La1 Rb1 S2 (space group R-3m, #166), La-site Lu, site fraction 1/7 by AM05 (remark: doubtful: it includes the strain energy of another functional's geometry) -> ΔE_sub 0.5 eV
Al2 As2 In1 Sb1 (space group Imm2, #44), (100)-oriented surface, 6.3 Å thick by PET-OMAD-S (machine-learned potential) -> surface energy σ 0.6 J/m^2
Ag1 Co5 In4 Ni1 Pd1 (space group Pmm2, #25) by DFT (LDA) -> density of states within about 0.4 eV of the Fermi energy 1.192 states/eV per atom, degree of spin polarisation around EF -47.66 %, largest local spin magnetic moment μ_spin 1.213 Bohr magnetons
hcp Ru (space group P63/mmc, #194), (0001)-oriented surface, 6.4 Å thick by PET-OMAD-S (machine-learned potential) -> surface energy σ 2.9 J/m^2